Compound, Symmetry, Theory, Result
Zr₃AsTe₃, "P2₁/m, no. 11", r2SCAN+rVV10, N(EF) 0.46 per eV per atom
Y5FeAu2, Pbam, DFT-r2SCAN, Y 4d projected DOS at the Fermi level (states/eV per Y atom) 0.95; Fe 3d projected DOS at the Fermi level (states/eV per Fe atom) 0.36; Au 5d projected DOS at the Fermi level (states/eV per Au atom) 0.051
Sr2AgSi3, Fmmm, DFT-r2SCAN, N(EF) 0.12 per eV per atom
fluorite-type SmH₂, -, DFT-r2SCAN, bulk elastic modulus 80 GPa
MgV₄Sb₂(PO₄)₆, "C2, no. 5", r2SCAN+U shifted to the HSE06 gap, calculated E_onset − Eg 0.01 eV; energy at which direct absorption first reaches 10 per micrometre 1.34 eV; α at 589 nm (direct transitions only) 2.5 per μm; theoretical maximum power conversion efficiency of a 0.5 μm thick solar cell from direct absorption 17.4 %
lead zirconium bromide PbZrBr₆, "C2/m, no. 12", r2SCAN+rVV10, electron band mass 2.00 m_e
silver cobalt tin selenide Ag₂CoSn₃Se₈, "R3̄m, no. 166", DFT-HSE06, calculated band-gap energy 0.00 eV
Y4Ir2Cu, R-3m, DFT-r2SCAN, mean Bader atomic volume of yttrium 16.4 Å^3; mean Bader atomic volume of iridium 36.4 Å^3; mean Bader atomic volume of copper 20.2 Å^3
intermetallic MgPtCuZn, "I4̄m2, no. 119", DFT-r2SCAN, shortest Mg–Cu distance 2.69 angstrom; shortest Mg–Pt distance 2.69 angstrom; shortest Pt–Zn distance 2.69 angstrom
barium nickel nitride Ba₂NiN₂, "I4/mmm, no. 139", DFT-r2SCAN, rigidity modulus 26.4 GPa; Young's modulus 69.7 GPa; Poisson's coefficient ν 0.32; mass density 5.60 g/cm3; inverse volume compressibility 64.1 GPa; A^U 0.80
Ta4Mo3Ir, Pmmm, DFT-r2SCAN, calculated band-gap energy 0.00 eV
K2PdTe3O12, R-3m, DFT-r2SCAN, hydrostatic pressure coefficient of the energy gap 54.4 meV/GPa; calculated dE_g/d ln V -6.21 eV; calculated V(∂Eg^dir/∂V) -6.28 eV; inverse volume compressibility 114 GPa